DFT results

HSE run on near-interface V_As in a pseudomorphic In0.5Al0.5As/In0.5Ga0.5As(001) heterostructure, 3.7 Å deep in In0.5Ga0.5As from interface 1, site coordinated by 2 Ga and 2 In (remark: one site in one model; one charge is only metastable; not converged with the cell's size; this method missed its lab check) finished: Et − Ev (0/-1), In0.5Al0.5As = 0.93 eV, energy from the 0/-1 defect transition level up to the In0.5Al0.5As CBM = 0.41 eV, Et − Ev (-1/-2), In0.5Ga0.5As = 1.18 eV, energy from the -1/-2 defect transition level up to the In0.5Ga0.5As CBM = -0.66 eV, Et − Ev (-1/-2), In0.5Al0.5As = 1.4 eV, energy from the -1/-2 defect transition level up to the In0.5Al0.5As CBM = -0.06 eV